Computed values

Q: What does GGA-PBEsol give for Si3As3N (P63/m) (remark: without LO-TO splitting)?
A: The highest optical phonon frequency at Γ is 832 cm⁻¹.

Task: estimate the PET-OMat-S+D3(BJ) (machine-learned potential) result for K5Sr2As3 (I4/mmm) (remark: without LO-TO splitting).
Answer: highest optical phonon frequency at Γ 156 cm⁻¹

Task: estimate the GGA-PBE result for IrNiSi2 (Pmc21) (remark: without LO-TO splitting).
Answer: highest optical phonon frequency at Γ 420 cm⁻¹

Task: estimate the SevenNet-0 (machine-learned potential) result for Sb2POCl (P4/nmm) (remark: without LO-TO splitting).
Answer: highest optical phonon frequency at Γ 455 cm⁻¹

Task: estimate the GGA-PBEsol result for Li3Cl2I (I4/mmm) (remark: without LO-TO splitting).
Answer: highest optical phonon frequency at Γ 355 cm⁻¹

Q: What does PET-OMAD-S (machine-learned potential) give for HfNb2 (P-3m1) (remark: without LO-TO splitting)?
A: The highest optical phonon frequency at Γ is 179 cm⁻¹.

Task: estimate the EAM (force field) result for Co4Pt2Ni (C2/m) (remark: without LO-TO splitting).
Answer: highest optical phonon frequency at Γ 286 cm⁻¹

Q: What does Stillinger-Weber (force field) give for CdHgZnTe3 (Imm2) (remark: without LO-TO splitting)?
A: The highest optical phonon frequency at Γ is 258 cm⁻¹.

Q: What does GGA-PBEsol give for ScCu2InO4 (C2/m) (remark: without LO-TO splitting)?
A: The highest optical phonon frequency at Γ is 676 cm⁻¹.

Task: estimate the GGA-PBE result for PtCuAl3 (P3m1) (remark: without LO-TO splitting).
Answer: highest optical phonon frequency at Γ 360 cm⁻¹

Task: estimate the PET-OMat-S (machine-learned potential) result for WMo2AlN4 (Cm) (remark: without LO-TO splitting).
Answer: highest optical phonon frequency at Γ 818 cm⁻¹

Q: What does MACE-MPA-0 (machine-learned potential) give for Al2PAs (Pmn21) (remark: without LO-TO splitting)?
A: The highest optical phonon frequency at Γ is 405 cm⁻¹.

Task: estimate the GGA-PBEsol result for FeNi2 (Pmmm) (remark: without LO-TO splitting).
Answer: highest optical phonon frequency at Γ 291 cm⁻¹

Q: What does PET-MAD-S 1.6 (machine-learned potential) give for Hg5SSe2Te2 (R3m) (remark: without LO-TO splitting)?
A: The highest optical phonon frequency at Γ is 246 cm⁻¹.

Task: estimate the GGA-PBEsol result for Ni2GeSi (P21/m) (remark: without LO-TO splitting).
Answer: highest optical phonon frequency at Γ 389 cm⁻¹

Task: estimate the SevenNet-l3i5 (machine-learned potential) result for Ni2InBi (Pmn21) (remark: without LO-TO splitting).
Answer: highest optical phonon frequency at Γ 199 cm⁻¹

Task: estimate the GGA-PBEsol result for In2Al3As5 (R3m) (remark: without LO-TO splitting).
Answer: highest optical phonon frequency at Γ 370 cm⁻¹

Q: What does MACE-MPA-0 (machine-learned potential) give for HfNi2GaAs (I4mm) (remark: without LO-TO splitting)?
A: The highest optical phonon frequency at Γ is 277 cm⁻¹.

Task: estimate the MACE-MPA-0 (machine-learned potential) result for ZrMoIr2Si2 (Pmn21) (remark: without LO-TO splitting).
Answer: highest optical phonon frequency at Γ 355 cm⁻¹

Q: What does PET-OMat-S (machine-learned potential) give for Cu2InAl3 (Fmm2) (remark: without LO-TO splitting)?
A: The highest optical phonon frequency at Γ is 273 cm⁻¹.

Task: estimate the PET-MAD-S 1.6 (machine-learned potential) result for Nb2Mo3 (C2/m) (remark: without LO-TO splitting).
Answer: highest optical phonon frequency at Γ 204 cm⁻¹

Task: estimate the MACE-MPA-0+D3(BJ) (machine-learned potential) result for HgSbS3 (P-1) (remark: without LO-TO splitting).
Answer: highest optical phonon frequency at Γ 377 cm⁻¹

Q: What does GGA-PBE give for WSiC2 (P63mc) (remark: without LO-TO splitting)?
A: The highest optical phonon frequency at Γ is 760 cm⁻¹.

Task: estimate the PET-OMat-S (machine-learned potential) result for RuPd2NiGe2 (P-4m2) (remark: without LO-TO splitting).
Answer: highest optical phonon frequency at Γ 274 cm⁻¹